DFT results

formula & symmetry & method & magnetic moment [μB per atom] \\
\hline
lanthanum copper scandium oxide LaCu$_{18}$Sc$_{17}$O$_{36}$ & No. 164 & r2SCANh & 0.00 \\
Ba8Bi16O47S & Cm & r²SCAN & 0.00 \\